We ran r²SCAN on a (101) film of Sc3PdGa2 (about 9 Å thick ({310} on the underlying cubic axes), with In for the outermost Ga) and found that its density of states within about 0.2 eV of the Fermi energy is 0.756 states/eV per atom.
We ran r²SCAN on monoclinic Cl4In2RbTl in P2/m and found that its formation enthalpy is -1.29 eV/atom.